DFT results

Bi3SbS6(10-2) (P21/m) was studied in the study of adsorption in HSE06+D4 (starting from r²SCAN+rVV10's structures), where its E_ads of CO (HSE06+D4) equals -0.13 eV.